- cubic GaFeSi in F-43m, on the lattice of FeGaGe: HSEsol spin polarisation of the electronic states near the Fermi level -17.31 %, maximum local spin moment 2.182 μB
- rhombohedral CuRh in R-3m, on the lattice of PtCu: r2SCAN spin polarisation of the electronic states near the Fermi level -38.10 %, maximum local spin moment 0.516 μB
- tetragonal Au₈CrZr in P4/m, on the lattice of ZrTiAu8: LDA (remark: doubtful) spin polarisation of the electronic states near the Fermi level 44.67 %
- monoclinic Pt₁₀WMn in C2/m: r2SCAN (remark: not the ground state) spin polarisation of the electronic states near the Fermi level 0.63 %, maximum zone-centre vibrational frequency of the computational cell 219.7 cm⁻¹, maximum local spin moment 4.223 μB
- rhombohedral CuCaF₆ in R-3, +1.6% biaxial strain in the (0001) plane: r2SCAN+D3(BJ)-ATM spin polarisation of the electronic states near the Fermi level 100 %, maximum local spin moment 0.655 μB, energy relative to the unstrained structure 1.000 meV/atom, average in-plane normal stress (+ tensile, − compressive) 0.595 GPa
- hexagonal TiW₃C₄ in P-6m2: r2SCAN spin polarisation of the electronic states near the Fermi level 34.97 %
- NdRh2Pt3 in Cmmm: r2SCAN-L spin polarisation of the electronic states near the Fermi level 11.18 %, maximum local spin moment 2.882 μB
- tetragonal Fe₂ErSi₂ in I4/mmm, +1% biaxial strain in the (001) plane: WC spin polarisation of the electronic states near the Fermi level -83.55 %, maximum local spin moment 2.565 μB
- MoCuO₄-III: PBEsol (remark: not the ground state) spin polarisation of the electronic states near the Fermi level -15.13 %, maximum local spin moment 0.540 μB
- tetragonal PtCo₂Ti in P4/mmm: PBEsol (remark: doubtful: the run may have ended in a false, metastable or unconverged electronic or spin state) spin polarisation of the electronic states near the Fermi level -38.23 %, maximum local spin moment 0.890 μB
- rhombohedral NiF₃ in R-3c, on the lattice of PdF3: r2SCAN (remark: doubtful) spin polarisation of the electronic states near the Fermi level 86.35 %
- tetragonal ordered Co₂Si₀.₅Ge₀.₅ in P4/mmm: WC (remark: doubtful) spin polarisation of the electronic states near the Fermi level -19.06 %, maximum local spin moment 0.198 μB
- tetragonal Co₂ZrCa in P4/mmm: HSE12 spin polarisation of the electronic states near the Fermi level -2.27 %, maximum local spin moment 1.815 μB
- rhombohedral perovskite NiPrO₃: PBEsol+U spin polarisation of the electronic states near the Fermi level 100 %
- hexagonal Pt₅Er in P6/mmm: r2SCAN spin polarisation of the electronic states near the Fermi level -50.73 %, maximum local spin moment 2.800 μB
- rhombohedral Au₂Mo₃V₃ in R32: optB88-vdW spin polarisation of the electronic states near the Fermi level -1.54 %, maximum local spin moment 0.466 μB